Calculated properties

We ran G₀W₀@r2SCAN, before the exciton on SeO2 in P42/mbc and found that its theoretical G0W0 band gap without excitonic effects is 5.82 eV.
When monoclinic Y2Zn5Si in #11 is calculated with r2SCAN+rVV10, the atomic volume is 18 Å^3/atom.
When rhombohedral InSbO3 in #148 is calculated with r2SCAN+rVV10, the magnetization M is 0.0 μB/atom.
When MnFeGa2 in P4/mmm is calculated with r2SCAN meta-GGA, the largest atom-resolved magnetic moment is 3.35 μ_B, the μ_0M_s is 0.00 T, the magnitude of the spin polarization at the Fermi level is 0.00 % and the E(lowest non-FM order) − E(FM) is -88 meV per magnetic atom.
We ran r2SCAN meta-GGA on orthorhombic Ga2GeO5 in #62 and found that its self-trapping energy for holes is 1.142 eV and its depth of the in-gap state of the self-trapped hole is 2.63 eV.
We ran r2SCAN+U on Sr16RuV7O32 in P4/mmm and found that its magnetization M is 0.0 μB/atom.
When tetragonal BiGaO4 in #109 (no spin) is calculated with r2SCAN+U+rVV10, the theoretical density is 8.09 g/cm^3 and the DOS(EF) is 0.009 per eV per atom.
We ran HSE06 hybrid DFT on monoclinic Mg5CdO6 in #12 and found that its theoretical minimum direct energy gap is 5.06 eV.
When Ho5BTe4 in I4 is calculated with r2SCAN meta-GGA, the degree of elongation of the equilibrium particle shape is 1, the particle flatness (Wulff model) is 1.119, the proportion of the equilibrium particle surface occupied by the dominant facet type is 38 %, the area-weighted mean surface energy from the Wulff construction is 0.55 J m⁻², the nanoparticle formation energy (size 5 nm) is -1.207 eV atom⁻¹ and the equilibrium morphology sphericity is 0.84.
When hexagonal Ba2InAlO5 in #194 is calculated with HSE06 hybrid DFT, the theoretical minimum direct energy gap is 3.43 eV.
We ran r2SCAN+rVV10 on tetragonal Mg2Zn3SeS4 in #119 (remark: no self-trapped carrier was found) and found that its self-trapping energy for holes is 0.00 eV.
When triclinic Mg8Cd16OSe15S8 in #1 is calculated with HSEsol, the theoretical E_gap is 2.2 eV.
We ran DFT (PBEsol) on WC-type ZrSe and found that its atomic volume is 19 Å^3/atom.
We ran DFT (PBEsol) on orthorhombic Mg3PdCu in #63 (compare: mixture) and found that its volume calculated with the PBEsol functional is 16.69 Å^3/atom and its formation energy calculated with the PBEsol functional is -0.316 eV atom⁻¹.
When rhombohedral BaSrCuSi in #160 is calculated with DFT (PBEsol), the theoretical E_gap is 0.0 eV.
When the (102) face of tetragonal MgAl2SiN4 in #121 is calculated with DD-RSH-CAM, as a correction to r2SCAN+rVV10, the DD-RSH-CAM ionization potential is 7.20 eV and the electron affinity χ calculated with DD-RSH-CAM is 1.70 eV.
When cubic ZnBe3Se4 in #215 is calculated with HSE06 hybrid DFT, the magnetization M is 0.0 μB/atom.
We ran r2SCAN meta-GGA on orthorhombic TbAsTe in #62 and found that its B0 is 63 GPa.
When the (20-25) face of rhombohedral Zr2NiAl3 in #166 is calculated with r2SCAN meta-GGA, the work function Φ is 3.9 eV.
We ran r2SCAN meta-GGA on cubic Ni21Ga2B6 in #225 and found that its theoretical density is 8.55 g/cm^3, its energy above the convex hull of competing phases is -10 meV/atom, its crystal binding energy relative to isolated atoms is 5.14 eV atom⁻¹ and its DOS(EF) is 0.53 per eV per atom.
We ran a fit to the RPA's screening (on r2SCAN's bands) on beta-SnB4O7 and found that its screening parameter is 1.48 Å⁻¹.
When tetragonal La2InSi2 in #127 is calculated with r2SCAN+rVV10, the magnetization M is 0.0 μB/atom.
When orthorhombic ErCu6Al6 in #71 is calculated with r2SCAN, Reuss's bound at 300 K, the Reuss bulk modulus KR at 300 K (r2SCAN) is 119.0 GPa.
When cubic OsSn in #198 is calculated with r2SCAN meta-GGA, the theoretical density is 14.74 g/cm^3, the energy above the convex hull of competing phases is 457 meV/atom and the crystal binding energy relative to isolated atoms is 5.23 eV atom⁻¹.
We ran r2SCAN, without spin-orbit coupling, over all directions on rhombohedral TlBS2 in #166 and found that its conduction-band effective mass is 1.18 m₀.
When CuCdSb in F-43m is calculated with r2SCAN meta-GGA, the enthalpy of formation is 0.0 eV atom⁻¹.
We ran r2SCAN meta-GGA on the (10-10) face of hexagonal Zr2GaN in #194 and found that its ΔE_ads of undissociated CO2 at the r²SCAN level is -2.29 eV.
We ran r2SCAN+U on Ca3V10O25 in P1 and found that its theoretical minimum direct energy gap is 0.58 eV.
When trigonal PrAl2Si2 in #164 is calculated with r2SCAN meta-GGA, the B0 is 80 GPa.
We ran r2SCAN meta-GGA on orthorhombic CoIr in #51 and found that its mean E_vac for a set of vacancies is 1.86 eV.
When a neutral mercury monovacancy (V_Hg) in monoclinic Mg2HgSe3 in #9 is calculated with r2SCAN+rVV10, the change in total cell magnetization due to one vacancy is 0.00 μ_B.
We ran HSE06 hybrid DFT on orthorhombic YInSe3 in #36 and found that its theoretical minimum direct energy gap is 2.19 eV.